DFT results

* Mg8Pt2Sn [#12]: r²SCAN colour CIELAB (L*) 86, colour CIELAB (a*) -1, colour CIELAB (b*) 2, colour CIELAB (C*) 3
* BaCu2SiSe4 [#154]: r²SCAN elastic constant (C11) 90.4 GPa, elastic constant (C12) 32.5 GPa, elastic constant (C13) 35.6 GPa, elastic constant (C33) 94.0 GPa, elastic constant (C44) 28.9 GPa, elastic constant (C14) -0.4 GPa
* NbRhAu [I4mm]: r²SCAN formation energy -0.4 eV per atom
* Ga6GeTe10 [C2]: r2SCAN+rVV10 electron mass (along b) 0.27 m_e, electron mass (at 3° from [10−1]) 0.43 m_e, electron mass (at 23° from [101]) 1.3 m_e
* CaMg3Si4O12 [#5]: r²SCAN electron density of states mass 0.47 m_e, effective density of conduction states at 300 K 8e+18 per cm³, distance to the next conduction band 2.34 eV, hole mass 4.8 m_e, hole density of states mass 9.9 m_e, effective density of valence states at 300 K 7.8e+20 per cm³
* D0a NbNi3: r²SCAN absorption of a small sphere in water (400 to 700 nm) 7.9 μm²/μm³, absorption of a small sphere in water (700 to 1350 nm) 3.0 μm²/μm³
* Tl2Pt(CN)4 [#14]: r²SCAN elastic constant (C44) 4.1 GPa, elastic constant (C55) 9.4 GPa, elastic constant (C66) 4.6 GPa, elastic constant (C15) -5.6 GPa, elastic constant (C25) 1.6 GPa, elastic constant (C35) -6.6 GPa
* Na3Pb2NbS6 [#12]: r²SCAN mean Bader charge (Na) 0.87 e, mean Bader charge (Pb) 1.09 e, mean Bader charge (Nb) 2.08 e, mean Bader charge (S) -1.14 e
* LaBi3O4Br4 [Amm2]: r2SCAN+rVV10 shifted to the HSE06 gap refractive index at long wavelengths 2.34, electronic permittivity 5.49, refractive index at 589 nm 2.44, birefringence at long wavelengths 0.161, birefringence at 589 nm 0.182, Abbe number 18
* CrMnFe [#107]: r²SCAN reflectance (450 nm) 53 %, reflectance (550 nm) 53 %, reflectance (633 nm) 54 %, reflectance (650 nm) 54 %
* Ni6PdCu5 [#71]: r²SCAN nearest neighbours (Ni–Cu) 2.46 Å, nearest neighbours (Cu–Cu) 2.47 Å, nearest neighbours (Pd–Cu) 2.54 Å
* RbZn4P3 [#123]: r²SCAN quadrupole coupling size (Zn) 16.7 MHz, highest NQR line (Zn) 4.77 MHz
* Sc6PTe5 [C2/m]: r²SCAN states at the Fermi level 0.54 per eV per atom
* OsO2F3 [#7]: r2SCAN+rVV10 bulk over shear modulus 1.53, longitudinal sound speed 2.67 km/s, transverse sound speed 1.58 km/s, mean sound speed 1.75 km/s, Debye temperature 222 K, minimum lattice thermal conductivity 0.59 W/(m K)
* TlLa5Te4 [#87]: r2SCAN+rVV10 band centre from the Fermi level (filled shells, La 4f) -2.03 eV, electrons per atom (filled shells, Te 5s) 1.6, band centre from the Fermi level (filled shells, Te 5s) -12.12 eV, electrons per atom (filled shells, Te 5p) 4.4, band centre from the Fermi level (filled shells, Te 5p) -3.86 eV
* RaEu2NiO5 [#71]: r2SCAN+U distance to the next valence band of its spin 0.12 eV